Simulation summary

orthorhombic Au2Ga [Cmc21, no. 36]
functional: r2SCAN
elastic constant (C44): 38.9 GPa
elastic constant (C55): 37.1 GPa
elastic constant (C66): 17.6 GPa

monoclinic Rb2ZnI4 [P21/m, no. 11]
functional: r2SCAN+rVV10
elastic constant (C44): 5.8 GPa
elastic constant (C55): 7.8 GPa
elastic constant (C66): 1.4 GPa
elastic constant (C15): -5.2 GPa
elastic constant (C25): 0.6 GPa
elastic constant (C35): 3.1 GPa

RhPd3As8 [R-3]
functional: r2SCAN
elastic constant (C15): 1.5 GPa

monoclinic AgBi2S3F [P21/m, no. 11]
functional: r2SCAN
elastic constant (C46): -5.3 GPa

ScPtGaAl [Amm2]
functional: r2SCAN
elastic constant (C11): 159 GPa
elastic constant (C12): 116 GPa
elastic constant (C13): 76.9 GPa
elastic constant (C22): 220 GPa
elastic constant (C23): 81.9 GPa
elastic constant (C33): 226 GPa

orthorhombic RbCoF3 [Cmcm, no. 63]
functional: r2SCAN+U
elastic constant (C44): 29.1 GPa
elastic constant (C55): 29.8 GPa
elastic constant (C66): 30.1 GPa

Cu3SbSe4 [I-42m]
functional: r2SCAN
elastic constant (C11): 85.7 GPa
elastic constant (C12): 55.6 GPa
elastic constant (C13): 55.4 GPa
elastic constant (C33): 84.5 GPa
elastic constant (C44): 32.8 GPa
elastic constant (C66): 31.3 GPa

monoclinic Sb3O4F [Cc, no. 9]
functional: r2SCAN+rVV10
remark: elastically unstable
elastic constant (C46): -6.2 GPa

triclinic CrMoTe4 [P1, no. 1]
functional: r2SCAN+rVV10
elastic constant (C45): -10.3 GPa
elastic constant (C46): 3.5 GPa
elastic constant (C56): -3.5 GPa

monoclinic Sr2PtInO6 [P21/c, no. 14]
functional: r2SCAN
elastic constant (C46): 1.0 GPa

monoclinic Cu3O2(BO3) [P21/c, no. 14]
functional: r2SCAN
elastic constant (C46): 15.5 GPa

tetragonal TaNbCrRu [P4mm, no. 99]
functional: r2SCAN
elastic constant (C11): 451 GPa
elastic constant (C12): 145 GPa
elastic constant (C13): 144 GPa
elastic constant (C33): 457 GPa
elastic constant (C44): 76.1 GPa
elastic constant (C66): 82.1 GPa

triclinic AuGeF6 [P-1, no. 2]
functional: r2SCAN+rVV10
elastic constant (C45): 5.2 GPa
elastic constant (C46): -10.3 GPa
elastic constant (C56): -16.8 GPa

rhombohedral TlAg(CO3)2 [R-3, no. 148]
functional: r2SCAN
elastic constant (C15): -0.1 GPa

cubic V6CrGe [Pm-3, no. 200]
functional: r2SCAN
elastic constant (C11): 331 GPa
elastic constant (C12): 103 GPa
elastic constant (C44): 93.1 GPa

HfZr2Ni2Pd2As4 [Pm]
functional: r2SCAN
elastic constant (C44): 67.1 GPa
elastic constant (C55): 56.2 GPa
elastic constant (C66): 74.1 GPa
elastic constant (C15): 0.7 GPa
elastic constant (C25): 0.2 GPa
elastic constant (C35): -9.7 GPa